DFT results

Ge(111), with one H on each top Ge atom, etch step (*Ge)3GeH + H2O(g) + H2O(g) → (*Ge)2GeH(OH) + *GeH + H2O(g) (H2O breaking the Ge-Ge back bond, with a second H2O as the proton's relay), 1.25 nm² cell by r²SCAN+rVV10 → length of the new germanium–oxygen bond in the reaction product 1.82 Å, length of the new germanium–hydrogen bond in the reaction product 1.54 Å